DFT results

* Nb2TaMoS4Se4, sheet: DFT (PBEsol) (remark: doubtful: it includes the strain energy of another functional's geometry) mixing enthalpy ΔH_mix with respect to NbMoS2Se2 and NbTaS2Se2 in the same 2D structure 2.845 meV/atom